First-principles data

A sheet of InTe was studied in GGA-PBE, where its conduction band minimum below the vacuum level equals 4.11 eV.
Within GGA-PBEsol, RbAgO (space group I4/mmm) (-1.5% (100) biaxial strain) is found to have an average electron effective mass of 0.48 m_e.
Ga3AlN4 (space group Pm) was studied in LDA, where its mh* (harmonic average over directions) equals 0.565 m_e.
Within GGA-PBE, a sheet of HfZrSnS6 (+2.4% biaxial strain in its plane) is found to have a calculated smallest direct gap of 1.012 eV.
CoTeO3 (space group Pnma) was studied in PBE+U, where its calculated lowest unoccupied minus highest occupied band energy on the Brillouin-zone sampling grid (can exceed the band gap, 0 if smaller than 0.1 eV) equals 2.25 eV.
Within MACE-MPA-0 (machine-learned potential), Th2AlAu3 (space group P-6m2) is found to have a bulk elastic modulus of 101 GPa.
Within PBE+D3(BJ), Mg4CdS5 (space group R3m) (at the lattice parameters of Mg4CdSe5) is found to have an average electron effective mass of 0.23 m_e.
A nanosheet of GeSSe was studied in LDA (remark: doubtful: the gap is so narrow that the bands may be crossed or inverted), where its calculated smallest direct gap equals 0.701 eV.